Simulation summary

MoO(NH)Cl$_4$* → MoOCl$_4$* + NH* on the Mo/N-terminated β-Mo$_2$N(001) surface
functional: rev-vdW-DF2
remark: this method puts whole depositions too far uphill
energy of reaction with all species adsorbed separately: -2.27 eV

a-SiO$_2$ with 4.1 OH/nm², etch step (*O)2Si(OH)2 + HF(g) → (*O)2SiF(OH) + H2O(g) (HF replacing OH, with a neighbouring group of the surface as the proton's relay), Si site, starting Si-O bonds (Å): 1.60, 1.63, 1.64, 1.64, cell 1.45 nm²
functional: transition-state theory on r2SCAN+rVV10
remark: this method missed its lab check on barriers; one patch of a glass that a learned potential made; one site of one small amorphous model; the surface is metastable, as it has a lower form
base-10 logarithm of the forward rate per unoccupied site in s⁻¹, from the gas at 1 Torr, 250 °C: 1.4
base-10 logarithm of the forward rate per unoccupied site in s⁻¹, from the gas at 1 Torr, 600 °C: 1.5
log10 of the unimolecular rate constant in s⁻¹ at 25 °C, adsorbed state to transition state: -1.5
log10 of the unimolecular rate constant in s⁻¹ at 250 °C, adsorbed state to transition state: 3.9
log10 of the unimolecular rate constant in s⁻¹ at 600 °C, adsorbed state to transition state: 6.8

beta-trisilicon tetranitride, P–O defect pair ($\mathrm{P_{Si}}$–$\mathrm{O_{N}}$), charge -1, spin 1/2, on the N site with 3 Si at a mean 1.73 Å, about C1 symmetry, nucleus: Si with 4 N at 1.73 to 1.75 Å, 2.88 Å from the atom with the most spin
functional: hybrid DFT (HSE06)
remark: this charge is never the stable one; the isotropic part lacks core polarization
isotropic hyperfine interaction with the ²⁹Si nucleus: -29.2 MHz
²⁹Si anisotropic hyperfine parameter b (with A∥ = a + 2b): -2.09 MHz

H-capped Si(111) with H bonded 1:1 to the top-layer Si atoms, C atom (in C3H9Si; bonded to 3 H and Si; one of 3 alike) of the adsorbed product of the step Si-H* + SiMe3(NMe2) → Si-SiMe3* + HNMe2, adsorbed at an areal density of 0.87/nm²
functional: r2SCAN ΔSCF on r2SCAN+rVV10 geometries
remark: not checked against measurements; the product may have lower forms
C 1s core-level shift relative to C bonded to 3 H and one Si in gas-phase SiMe3(NMe2): -0.97 eV
initial-state component of the C 1s chemical shift with respect to C with one Si and 3 H neighbours in N,N-dimethyltrimethylsilylamine vapour: 0.55 eV
ΔBE_FS(C 1s) (final-state term, vs C bonded to 3 H and Si in gas-phase Me3SiNMe2): -1.52 eV

2H-phase MoTe$_2$ (P63/mmc) with 3.12% Nb-for-Mo substitution (dopant concentration 4.1×10²⁰ cm⁻³), non-SOC calculation, bulk layered phase, ordered array of charge-neutral dopants, undoped lattice constants from r2SCAN+rVV10
functional: LAK on r2SCAN+rVV10 geometries
remark: the same calculation in HSE06 missed its lab check; the sampled k-points may miss some valleys
optical (conductivity) effective mass of holes: 1.15 m_e
ħω_p: 0.697 eV

cobalt (0001) surface with adsorbed NH$_3$, in-plane cell area 0.85 nm²
functional: optB88-vdW//rev-vdW-DF2
remark: not checked against measurements
coverage-averaged adsorption energy at 1.2/nm², per adsorbate, negative when stable: -0.90 eV
coverage-averaged adsorption energy at 2.4/nm², per adsorbate, negative when stable: -0.80 eV
coverage-averaged adsorption energy at 3.5/nm², per adsorbate, negative when stable: -0.71 eV
coverage-averaged adsorption energy at 4.7/nm², per adsorbate, negative when stable: -0.64 eV
coverage-averaged adsorption energy at 5.9/nm², per adsorbate, negative when stable: -0.53 eV

amorphous In-Ga-Zn-O (In:Ga:Zn = 1:3:6), O atom (bonded to 2 In and 2 Zn; to 2 In and 1 Zn without the defect; 3.08 Å from the defect) at interstitial H (charge +1; as a hydroxyl; nearest metals Zn at 2.5 Å, In at 2.5 Å, Zn at 2.8 Å, In at 2.8 Å and Zn at 2.8 Å)
functional: HSE06 on r2SCAN geometries
remark: such values missed their lab check; a learned potential made the glass
nuclear quadrupole coupling constant C_Q of ¹⁷O: -3.66 MHz

decomposition of adsorbed SiF$_2$CH$_3$ to adsorbed CH$_3$ and adsorbed SiF$_2$ on Co/Si-terminated CoSi(100)
functional: r2SCAN+rVV10//rev-vdW-DF2
remark: not checked against measurements; the slab's lower magnetic state isn't used
energy of reaction with all species adsorbed separately: 0.25 eV

Mo/o-Hf$_{0.5}$Zr$_{0.5}$O$_2$/Mo stack in short circuit ((001)-oriented Pca2_1 film, (110)-oriented metal), ordered-alloy slab of 8 cation planes, bcc Mo strained to fit the slab, abrupt single-domain approximation, all terminating cations at the upper interface exchanged for Y with 1/2 O taken out there for each, downward polarization with respect to cubic fluorite
functional: LDA on r2SCAN+rVV10 geometries
remark: the same calculation in HSE06 missed its lab check
electron SBH at the interface on the tail side of the polarization vector: 2.62 eV
Schottky barrier for electrons Φ$_{Bn}$ (P toward the contact): 1.06 eV
hole injection barrier at the electrode from which the polarization points away: 1.34 eV
hole SBH at the interface on the head side of the polarization vector: 2.90 eV

polar orthorhombic (Pca21) HfO2 with Co on 9.38% of the cation sites and compensating vacancies on 4.69% of the O sites, stress-free, one quasi-random Hf29Co3O61 cell, uniform polarization reversal through the tetragonal structure
functional: DFT (PBEsol)
remark: not checked against measurements
barrier height for polarization switching: 21.9 meV per formula unit
energy difference between the reversed and initial states at fixed dopant positions: 6.9 meV per formula unit

YMgCu$_4$ in F$\bar{4}$3m
functional: RPBE
lattice parameter a: 7.3251 Å

reaction of adsorbed HCl with adsorbed O to give adsorbed OH and adsorbed Cl on the (110) surface of NiAl terminated by both Al and Ni
functional: rev-vdW-DF2
chlorine-hydrogen distance in the activated complex (bond being broken): 1.41 Å
forming H-O bond distance at the TS: 1.49 Å
abs(ν$_{imag}$) at the TS, rigid slab: 91 cm-1
net adsorbate charge at the transition state from Bader analysis: -1.55 e
ZPE(TS) − ZPE(reactant state): 0.00 eV

HCl on Ru(0001) with 7.9 preadsorbed Cl atoms per nm², in-plane cell area 1.02 nm²
functional: r2SCAN+rVV10//rev-vdW-DF2
remark: the same calculation in rev-vdW-DF2 missed its lab check on clean surfaces; an adsorbed state may be short-lived; it binds differently on the clean surface
shift in adsorption energy vs. the clean surface (positive if weaker): 0.30 eV

gas-phase reaction BH2(NCO) → BH2 + NCO
functional: a collision-limit estimate on CCSD(T)//PBE0-D3(BJ)
remark: not checked against measurements
upper limit of log10 k∞ (k∞ in s⁻¹) at 200 °C: -44.9
upper limit of log10 k∞ (k∞ in s⁻¹) at 300 °C: -33.9
upper limit of log10 k∞ (k∞ in s⁻¹) at 400 °C: -26.2

YCl$_3$ + SiH$_2$ → Y(SiH$_2$Cl)Cl$_2$ (insertion, gas phase)
functional: PW6B95-D3(BJ)//ωB97X-D3(BJ)
remark: the same calculation in ωB97M-V missed its lab check on transition metals' reaction enthalpies; the bond is only partly broken in the product
heat of reaction ΔH at 298 K: -168.0 kJ/mol

amorphous In-Ga-Zn-O (In:Ga:Zn = 1:3:2), O vacancy holding one H (charge 0; as H on metal; the missing O was bonded to 1 In, 1 Ga and 1 Zn; nearest metals Zn at 1.8 Å, Ga at 1.8 Å, In at 2.5 Å, Ga at 3.1 Å and Zn at 3.2 Å)
functional: hybrid DFT (HSE06)
remark: not checked against measurements; a learned potential made the glass
ΔE vs. the mean of the q+1 and q−1 charge states (state q never stable if ΔE > 0): 0.78 eV

gaseous Al(EtCp)Me2, name: (ethylcyclopentadienyl)dimethylaluminium
functional: ωB97M-V//ωB97X-D3(BJ)
remark: the ion is at best metastable
contribution of aluminum 3p atomic orbitals to the molecular orbital holding the excess electron in the rearranged anion: 53 %
contribution of aluminum 3s atomic orbitals to the molecular orbital holding the excess electron in the rearranged anion: 17 %
contribution of carbon 2p atomic orbitals to the molecular orbital holding the excess electron in the rearranged anion: 11 %
contribution of hydrogen 1s atomic orbitals to the molecular orbital holding the excess electron in the rearranged anion: 6 %
attached-electron orbital fraction outside the space of occupied free-atom shells at the rearranged anion geometry: 10 %
r.m.s. radius of the captured electron's orbital in the anion after structural rearrangement: 2.5 Å

underdense amorphous InGaZnO$_4$ of density 5.53 g/cm³, In atom (neighbours O at 2.09, 2.13, 2.18, 2.21, 2.26 and 2.34 Å; nearest metal Zn at 2.93 Å; 5.14 Å from the defect) at an O vacancy (charge +1; the missing O was bonded to 2 In and 1 Ga; nearest metals Ga at 1.3 Å, In at 1.9 Å, In at 2.7 Å, Ga at 3.3 Å and Zn at 3.6 Å)
functional: HSE06 on r2SCAN geometries
remark: a learned potential made the glass; this form is never the stable one in HSE06
spin-up minus spin-down s-electron count in the atomic PAW sphere: 0.002 electrons
n$_p$↑ − n$_p$↓ within the atomic PAW sphere: 0.001 electrons
n$_d$↑ − n$_d$↓ in the atom's PAW sphere: 0.001 electrons

Rh in Fm-3m, Si on Rh's site
functional: DFT (r2SCAN)
remark: the same calculation in PBEsol missed its lab check
one third of the trace of the isotropic elastic dipole tensor, Tr(P)/3 (positive if the defect expands the lattice): -3.0 eV

single gas-phase pair of neutral F and Cl atoms, Φ = V/V$_C$, with V$_C$ the bare-nucleus Coulomb repulsion, lowest electronic state found
functional: scalar-relativistic r2SCAN
remark: not checked against measurements
Coulomb screening factor for atoms 0.8 Å apart: 0.0267
Coulomb screening factor for atoms 0.9 Å apart: 0.0162
Coulomb screening factor for atoms 1 Å apart: 0.00940
Coulomb screening factor for atoms 1.1 Å apart: 0.00496
Coulomb screening factor for atoms 1.2 Å apart: 0.00207
Coulomb screening factor for atoms 1.3 Å apart: 0.000208

In$_2$O$_3$ in the amorphous phase, O atom (bonded to 3 In; to 4 In without the defect; 1.86 Å from the defect) at an O vacancy (charge +2; the missing O was bonded to 4 In; nearest metals In at 2.1 Å, In at 2.2 Å, In at 2.3 Å, In at 2.7 Å and In at 3.5 Å)
functional: LAK on r2SCAN geometries
remark: such values missed their lab check; a learned potential made the glass; the structure isn't a minimum in HSE06; includes a lasting rearrangement of the glass
nuclear quadrupole coupling constant C_Q of ¹⁷O: 6.14 MHz

an isolated pair of neutral N and Cl atoms, lowest electronic state found, head-on collision, by centre-of-mass energy
functional: scalar-relativistic MP2
remark: not checked against measurements
internuclear separation at closest approach for E = 1 eV: 1.245 Å
internuclear separation at closest approach for E = 3 eV: 1.190 Å
internuclear separation at closest approach for E = 10 eV: 1.077 Å
internuclear separation at closest approach for E = 30 eV: 0.930 Å
internuclear separation at closest approach for E = 100 eV: 0.736 Å
internuclear separation at closest approach for E = 300 eV: 0.520 Å

hafnium(IV) oxide in P2$_1$/c, baddeleyite, a < b < c, β = 100°, uniaxial tensile stress along [100]
functional: DFT (r2SCAN)
lateral strain normal to both the tensile axis and [010] at 1% elongation: -0.1 %
lateral strain normal to both the tensile axis and [010] at 2.5% elongation: -0.3 %
lateral strain normal to both the tensile axis and [010] at 5% elongation: -0.8 %
lateral strain normal to both the tensile axis and [010] at 7.5% elongation: -1.4 %
lateral strain normal to both the tensile axis and [010] at 8.8% elongation: -1.7 %
lateral strain normal to both the tensile axis and [010] at 10% elongation: -2.1 %

oxygen vacancy (V_O) in the vicinity of the Al$_2$O$_3$/Si(001) interface, within the amorphous Al$_2$O$_3$ layer, 4.3 Å from its boundary with the upper (001) face of Si (interface 1), bonded neighbors of the site: 3 Al
functional: hybrid DFT (HSE06)
remark: one site in one model; shallow levels aren't counted; includes a wider rearrangement of the stack; a lower structure may be missing
defect charge stable across the Si bandgap: 2 e